Simulation summary

Compound & Symmetry & System & Theory & Remark & Result \\
\hline
the reaction cyclo[C(CH3)CH(O)CHCCH]* → cyclo[C(CH3)CCCHCH(O)]* + H* on Ir(100) & - & - & rev-vdW-DF2 & this method missed its lab check & activation energy (E$_a$) relative to the adsorbed reactant state 0.48 eV \\
gaseous n-C4F9 & - & name: nonafluorobutyl radical & binary-encounter-Bethe (BEB) theory on G0W0 levels//ωB97X-D3(BJ) & not checked against measurements & total electron-impact ionization cross section Q$_{ion}$(12 eV) 0.0543 Å²; total electron-impact ionization cross section Q$_{ion}$(15 eV) 0.208 Å²; total electron-impact ionization cross section Q$_{ion}$(20 eV) 1.59 Å²; total electron-impact ionization cross section Q$_{ion}$(30 eV) 6.22 Å²; total electron-impact ionization cross section Q$_{ion}$(50 eV) 11.9 Å²; total electron-impact ionization cross section Q$_{ion}$(70 eV) 14.5 Å² \\
an O vacancy with added NH near the interface of SiO2 on the polar faces of 4H-SiC & - & 0.7 Å into the amorphous SiO2 from interface 2, the C face, (000-1), of 4H-SiC against SiO2 & HSE & one site in one model; the defect moves or rebonds away from this site; its rebonding leaves an atom further out short of a bond; not checked against measurements & dissociation energy into the defect plus a free NH radical (positive if bound), charge -2 conserved 4.74 eV \\
hydroxylated (001) surface of anatase TiO$_2$ with 4.7 terminal OH groups per nm² & - & C atom (in C4H8O; bonded to H, O and C, and to O of the surface) of reacted butanal (turned into C4H9O2 (with OH from the slab, on Ti)), coverage 0.78 per nm² & r²SCAN+rVV10 & the real surface's full reconstruction is left out; other products may be lower & C-H bond distance 1.10 Å; C-O bond distance 1.42 Å; interatomic distance between bonded C atoms 1.51 Å; length of the C-O bond to the substrate 1.41 Å; height above the topmost non-hydrogen atom of the adsorbate-free surface 1.3 Å \\
GaN & - & ($\mathrm{Zn_{Ga}}$ + $\mathrm{Vac_{N}}$) complex, charge +1, spin 1/2, about Cs symmetry, nucleus: Ga with 4 N at 1.93 to 1.98 Å, 3.08 Å from the atom with the most spin, mean of 2 alike & DD-PBE0 on HSE06 geometries & this charge is never the stable one; rough, as it's sensitive to the k-mesh; the isotropic part lacks core polarization & isotropic hf interaction constant a of ⁶⁹Ga 31.0 MHz; Ga-69 dipolar hyperfine constant A$_{dip}$ (A∥ = A$_{iso}$ + 2A_dip) 1.88 MHz \\
bare TiN(100) & - & surface Ti atom (bonded to 5 N, and to I of the adsorbate; level with the adsorbate-free surface's top heavy atom; one of 4 alike) beside intact adsorbed SiI4, coverage 0.86 per nm² & RPBE ΔSCF on r²SCAN+rVV10 geometries & its lab check passed, but had no case like this; partly dissociated, with a bond stretched by over 18%; at best metastable, as a reacted form is lower & Ti 2p3/2 binding energy shift relative to the substrate peak 0.27 eV \\
monoclinic HfO2 & P21/c & Ba on Hf's site next to interstitial F, charge -3, on the O site with 3 Hf at 2.04 to 2.14 Å, atom: F with 3 Hf at 2.19 to 2.59 Å, 7 O at 2.32 to 2.81 Å and 1 Ba at 2.54 Å, part of the defect & r²SCAN & - & ground-state Bader charge of F -0.81 e \\
ferroelectric LiNbO$_3$ & R3c & $\mathrm{Cd_{Nb}}$ defect & DD-RSH-CAM & a charge may not be stable & PL band width W(300 K) for electron capture by the -2 state 0.84 eV \\
4H-SiC & P63mc & B on C's site next to Si on C's site, 4H polytype, charge 0, spin 1/2, on the quasi-cubic site of C and the quasi-cubic site of C, about C1 symmetry, nucleus: Si with 2 C at 1.85 Å, 1 B at 1.92 Å and 1 Si at 2.19 Å, 1.92 Å from the atom with the most spin & PBEsol on HSE06 geometries & - & spin density integrated over the atom's Voronoi cell 0.104 electrons \\
GaN(000$\bar{1}$) surface with hydrogen adatoms & - & neutral Zn atom on Ga's site, H on three top atoms in four, 1.05 nm² cell & rev-vdW-DF2//r²SCAN+rVV10 & r2SCAN+rVV10 missed its lab check; may include the trapping of the dopant's carrier; the polar slab has an unscreened field & 6th-to-2nd-layer segregation energy, negative when segregation is favoured -0.28 eV; fourth-layer segregation energy, referenced to the sixth layer, negative if favourable 0.01 eV \\
ordered Ga$_{0.75}$Al$_{0.25}$P & P$\bar{4}$3m & $\mathrm{Rh_{Ga}}$ defect, an ordered alloy & r²SCAN with HSE06 band edges & a charge may not be stable & highest thermodynamically stable charge state 2 e; minimum stable charge q$_{min}$ -2 e \\
Y-doped Σ3 (112)[1$\bar{1}$0] symmetric tilt grain boundary in bcc Mo & - & one solute atom per 0.73 nm² & r²SCAN & only its sign was checked against measurements & Rice-Wang change in work of separation per solute atom, solute at its most stable site on either fracture surface (negative if embrittling) -2.80 eV; Δ(2γ_int), solute at its most stable site on either fracture surface -0.61 J m-2 \\
α-cristobalite SiO2(101) with 4.9 single silanols per nm² & - & reaction O-Si(SiCl3)Cl2* + tBuOH → O-Si(SiCl3)Cl(OtBu)* + HCl (co-reactant's ligand exchange; following O-H* + Si2Cl6 → O-Si(SiCl3)Cl2* + HCl; the grafted Si is bonded to one O of the surface; SiCl3 = trichlorosilyl), 1.63 nm² cell & transition-state theory on r²SCAN+rVV10 & this method missed its lab check on barriers; a higher saddle may lie on the way & log10 k for the surface reaction of the adsorbed reactant (k in s⁻¹, 100 °C) 3.5; log10 k for the surface reaction of the adsorbed reactant (k in s⁻¹, 200 °C) 5.4; log10 k for the surface reaction of the adsorbed reactant (k in s⁻¹, 300 °C) 6.6; log10 k for the surface reaction of the adsorbed reactant (k in s⁻¹, 400 °C) 7.5 \\
beta-Ga$_2$O$_3$ & C2/m & $\mathrm{Br_{O}}$ defect, on the O site with 3 Ga neighbours at a mean 1.91 Å, net spin 1 μB at charge +2 and 0 μB at charge +1 & HSE & one charge is never the lowest (negative U) & total mass-weighted distortion ΔQ (+2/+1) 3.18 amu^½ Å; maximum ionic displacement between the +2 and +1 charge states 0.20 Å \\
amorphous In-Ga-Zn oxide (In:Ga:Zn = 1:4:1) & - & Ga atom (bonded to 4 O; 3.41 Å from the defect) at an O vacancy (charge 0; the missing O was bonded to 1 In and 2 Ga; nearest metals In at 1.2 Å, Ga at 1.6 Å, Ga at 3.2 Å, Ga at 3.3 Å and Ga at 3.4 Å) & r²SCAN & such values missed their lab check; a learned potential made the glass; includes a lasting rearrangement of the glass & nuclear quadrupole coupling constant C_Q of ⁷¹Ga -16.6 MHz; asymmetry parameter of the nuclear quadrupole interaction 0.18 \\
Fe adatom on Cu(110) & - & - & r²SCAN+rVV10 & this method missed its lab check on barriers; the adatom is metastable, as it's lower once it enters or rearranges the surface & E$_a$ for hopping along the fast-diffusion direction 0.402 eV; adatom migration barrier for hopping in the second most favourable direction 1.519 eV \\
S on O's site near the interface of amorphous HfO2 on monolayer WS2 & - & 1.3 Å into the amorphous HfO2 from interface 1, at a site bonded to 3 Hf & HSE06+D3(BJ) & one site in one model & total spin magnetisation in charge state 0 0.00 μ_B; shortest bond distance from the S atom, to a neighbouring Hf, charge state 0 2.500 Å; IAO atomic charge of S for the defect in charge state 0 -0.58 e \\
a regular Si-Si bond with added NH near the interface of SiO2 on Si0.75Ge0.25(001) strained to Si & - & 1.6 Å into the Si0.75Ge0.25 from interface 1 & r²SCAN & one site in one model; a lower structure may be missing; not checked against measurements & ΔE$_{rxn}$ for passivation against N$_2$ and H$_2$ molecules at a mid-gap E$_F$ of Si$_{0.75}$Ge$_{0.25}$ (negative exothermic) -1.34 eV; passivation reaction energy (negative if exothermic) from NH3, releasing H2 (Fermi level at mid-gap of Si0.75Ge0.25) -0.35 eV \\
a-In-Ga-O (cation ratio In:Ga = 1:2) & - & Ga atom (bonded to 4 O; 3.01 Å from the defect) at interstitial H (charge -1; as H on metal; nearest metals Ga at 1.6 Å, Ga at 2.0 Å, Ga at 2.9 Å, Ga at 3.0 Å and In at 3.1 Å) & LAK on r²SCAN geometries & such values missed their lab check; a learned potential made the glass; usually not the lowest form at this charge & nuclear quadrupole coupling constant C_Q of ⁷¹Ga 12.8 MHz \\
gaseous Fe(iPr-amd)2⁺ & - & sextet, cation of: bis(N,N'-diisopropylacetamidinato)iron & ωB97M-V//ωB97X-D3(BJ) & - & electronic energy of the quartet relative to the sextet 0.22 eV \\
ordered ZnSe$_{0.25}$S$_{0.75}$ & P$\bar{4}$3m & $\mathrm{La_{Zn}}$ defect, an ordered alloy, in the growth that favours it most, with chemical potentials relative to the elements of -3.35 eV for La and -0.01 eV for Zn & r²SCAN with HSE06 band edges + a hydrogenic model with r²SCAN's band mass & not converged with the cell's size; not checked against measurements & defect formation energy ΔH$_D$,q (q = 0, E$_F$ = E$_V$) 3.17 eV \\
α-Al$_2$O$_3$ & R$\bar{3}$c & $\mathrm{Rh_{i}}$ defect, charge +2, spin 1/2, about Ci symmetry, nucleus: Al with 6 O at 1.81 to 2.08 Å, 2.86 Å from the atom with the most spin, mean of 2 alike & HSE & - & quadrupole coupling constant C$_Q$(²⁷Al) -2.48 MHz; nuclear quadrupole coupling asymmetry η 0.59; spin density integrated over the atom's Voronoi cell -0.002 electrons; site-projected net spin of p character (PAW sphere) -0.001 electrons \\
dissociation of adsorbed CH$_3$CH$_2$OH into adsorbed CH$_3$CHOH and H on Pt(111) & - & - & r²SCAN+rVV10//rev-vdW-DF2 & not checked against measurements & Δ$_r$E for separately adsorbed species -0.41 eV \\
β-N$_4$Si$_3$ & P6$_3$/m & ($\mathrm{O_{N}}$ + $\mathrm{Si_{N}}$) complex, charge -1, spin 1/2, on the N site with 3 Si at a mean 1.74 Å and the N site with 3 Si at a mean 1.74 Å, about C1 symmetry, nucleus: Si with 3 N at 1.75 to 1.76 Å and 1 Si at 2.19 Å, 2.86 Å from the atom with the most spin & r²SCAN on HSE06 geometries & the isotropic part lacks core polarization & ²⁹Si a$_{iso}$ -39.0 MHz; anisotropic ²⁹Si hyperfine constant b (A∥ = a + 2b) -3.05 MHz \\
H-terminated Si(110) with an additional 3.2 H per nm² & - & recoil ejection of SiH3 from the surface, kick along the outward normal to the group SiH3 as a whole, which has 1 Si-Si bond to the surface and whose Si lies 0.91 Å below the highest atom, 1.25 nm² cell at 0 K, one trajectory after a recoil of 4.1 eV & r²SCAN molecular dynamics & - & force on the SiH$_3$ group directed back towards the surface at 11.77 fs 1.90 eV/Å; force on the SiH$_3$ group directed back towards the surface at 22.05 fs 1.92 eV/Å; force on the SiH$_3$ group directed back towards the surface at 37.46 fs 1.64 eV/Å; force on the SiH$_3$ group directed back towards the surface at 55.54 fs 1.38 eV/Å; force on the SiH$_3$ group directed back towards the surface at 79.74 fs 0.58 eV/Å \\
a-Ga-Zn-O (cation ratio Ga:Zn = 5:1) & - & O atom (bonded to 2 Ga; to 2 Ga and 1 Zn without the defect; 3.59 Å from the defect) at an O vacancy (charge 0; the missing O was bonded to 2 Ga and 1 Zn; nearest metals Ga at 1.4 Å, Ga at 1.6 Å, Zn at 2.3 Å, Ga at 2.8 Å and Ga at 3.2 Å) & r²SCAN & such values missed their lab check; a learned potential made the glass & C_Q (e²qQ/h) of ¹⁷O -4.68 MHz; asymmetry parameter of the nuclear quadrupole interaction 0.84 \\
polar o-HfO$_2$ with 12.5% of the cations replaced by Gd and 3.12% of the O sites left vacant as compensation & - & clamped to the polar phase's (111) plane at +2% biaxial strain, in its own lowest orientation, one quasi-random Hf28Gd4O62 cell & r²SCAN+rVV10 & not checked against measurements & smallest of the three pseudocubic lattice parameters 5.114 Å; middle pseudocubic lattice parameter 5.144 Å; pseudocubic long-axis length 5.286 Å \\
gaseous GeFCl & - & name: chlorofluorogermylene & binary-encounter-Bethe (BEB) theory on G0W0 levels//ωB97X-D3(BJ) & not checked against measurements & total electron-impact ionization cross section Q$_{ion}$(12 eV) 0.106 Å²; total electron-impact ionization cross section Q$_{ion}$(15 eV) 0.986 Å²; total electron-impact ionization cross section Q$_{ion}$(20 eV) 2.76 Å²; total electron-impact ionization cross section Q$_{ion}$(30 eV) 5.23 Å²; total electron-impact ionization cross section Q$_{ion}$(50 eV) 7.23 Å²; total electron-impact ionization cross section Q$_{ion}$(70 eV) 7.67 Å² \\
AlN & - & ($\mathrm{Ge_{Al}}$ + $\mathrm{Ge_{Al}}$) complex, charge 0 & r²SCAN & such values missed their lab check & N 1s XPS binding energy shift from the pristine host (initial-state approximation, one atom 1.7 Å away from the defect center) -0.49 eV; N 1s XPS binding energy shift from the pristine host (initial-state approximation, one atom 2.3 Å away from the defect center) 0.15 eV; average change in nitrogen 1s binding energy from its perfect-crystal value for 2 atoms 2.4 Å from the defect center (initial-state approximation) 1.04 eV; average change in nitrogen 1s binding energy from its perfect-crystal value for 2 atoms 3.2 Å from the defect center (initial-state approximation) 0.10 eV; N 1s XPS binding energy shift from the pristine host (initial-state approximation, one atom 3.3 Å away from the defect center) 0.29 eV; average change in nitrogen 1s binding energy from its perfect-crystal value for 2 atoms 4.0 Å from the defect center (initial-state approximation) -0.52 eV \\
OZn & - & ($\mathrm{Na_{Zn}}$ + $\mathrm{Vac_{O}}$) complex, net spin 0 μB at charge +1 and 1 μB at charge 0 & r²SCAN & one charge is never the lowest (negative U); one charge would lose its carrier to a band & total mass-weighted distortion ΔQ (+1/0) 6.70 amu^½ Å; maximum ionic displacement between the +1 and 0 charge states 0.46 Å \\
TeZn & - & ($\mathrm{Vac_{Te}}$ + $\mathrm{H_{i}}$) complex, charge +1, C2v symmetry, local vibrational mode: the 2nd highest of 4 found about its light atoms, a bend or wag of H across its bonds to Zn and Zn & RPBE at r²SCAN's lattice & - & harmonic wavenumber for a supercell of 64 lattice sites with single-k-point sampling 741 cm-1 \\
protonolysis reaction Hf(NH$_2$)$_3$F(g) + NH$_3$(g) → Hf(NH$_2$)$_4$(g) + HF(g) & - & - & collision-limit rate theory on CCSD(T)//ωB97X-D3(BJ) & the same calculation in ωB97M-V missed its lab check on rates; no saddle was found, and the real rate may be far lower & common logarithm of an upper bound on the second-order rate coefficient in cm³ molecule⁻¹ s⁻¹ at 100 °C in the infinite-pressure limit -25.7; common logarithm of an upper bound on the second-order rate coefficient in cm³ molecule⁻¹ s⁻¹ at 200 °C in the infinite-pressure limit -22.2; common logarithm of an upper bound on the second-order rate coefficient in cm³ molecule⁻¹ s⁻¹ at 300 °C in the infinite-pressure limit -19.9; common logarithm of an upper bound on the second-order rate coefficient in cm³ molecule⁻¹ s⁻¹ at 400 °C in the infinite-pressure limit -18.2 \\